DFT results

non-crystalline In-Ga oxide of metal composition In:Ga = 1:2, Ga atom (bonded to 5 O and 1 H; to 6 O without the defect; 1.83 Å from the defect) at an O vacancy holding two H (charge 0; as two H on metals; the missing O was bonded to 4 Ga; nearest metals Ga at 1.6 Å, Ga at 2.1 Å, Ga at 2.3 Å, Ga at 2.3 Å and Ga at 3.2 Å) by r2SCAN meta-GGA (remark: such values missed their lab check; a learned potential made the glass) → ⁷¹Ga quadrupolar coupling constant C_Q -11.7 MHz, electric field gradient asymmetry parameter 0.84